First-principles data

When gaseous MnBr (name: manganese monobromide) is calculated with ωB97X-D3(BJ), the Mn–Br interatomic distance is 2.385 Å.